## chlorargyrite (AgCl), (0 0 1) facet, 10.9 Å thick layer
r²SCAN results
mean distance to the nearest neighbour: 2.741 Å
distance between the film's outermost nuclei: 8.491 Å
shortest distance between two atoms: 2.714 Å

## Li2MgTl (space group Fm-3m), (110) surface, 9.4 Å film
optB86b-vdW results
work function: 3.63 eV

## orthorhombic Si2N2O(0 1 0) surface (space group Cmc2_1), 8.3 Å thick layer
GGA-PBEsol results
remark: doubtful: it includes the strain energy of another functional's geometry
surface energy: 2.16 J/m²

## rhombohedral ZnCd3TeSe3 (space group R3m)
DFT-LDA results
density: 5.902 g/cm³
mean distance to the nearest neighbour: 2.519 Å
lattice constant a: 8.465 Å
lattice constant c: 10.44 Å
mean distance from Te to its 4 nearest neighbours: 2.691 Å
mean distance from Se to its 4 nearest neighbours: 2.570 Å

## β-Ga2O3 (space group C2/m), (001) surface, 11.3 Å film
HSE06@PBE results
computed smallest direct gap: 2.868 eV
lab value: bulk Ga2O3 (β, monoclinic, C2/m): smallest direct gap = 4.76 eV

## monoclinic Pb3CdTe4(1 0 0) surface (space group C2/m), 21.9 Å thick layer
GGA-PBEsol results
computed band gap: 0.57 eV

## tetragonal VCoB2 (space group I-4m2)
vdW-DF-cx results
density of states within about 0.2 eV of the Fermi level: 0.496 states/eV per atom

## rhombohedral Li2HCl(11-20) surface (space group R-3m), 11.6 Å thick layer
GGA-PBEsol results
surface energy: 0.32 J/m²

## cubic CaCl2(1 1 0) surface (space group Fm-3m), 9.4 Å thick layer
GGA-PBE results
ionization potential: 6.42 eV

## HfSeTe (space group P3m1), sheet, 5 layers
GGA-PBEsol results
density of states within about 0.2 eV of the Fermi level: 0.225 states/eV per atom

## GeBiSbTe4, neutral missing tellurium atom (VTe) (next to 3 Bi and 3 Ge) in a sheet, 28 atoms/cell
GGA-PBE results
remark: doubtful
ionization potential: 4.37 eV

## monoclinic Ge4Si (space group C2/m)
DFT-LDA results
computed widest gap near the Fermi level: 0.365 eV
computed gap between filled and empty levels: 0.365 eV
lab value: Ge0.8Si0.2 (alloy, Fd-3m): band gap = 0.86 eV (single crystal)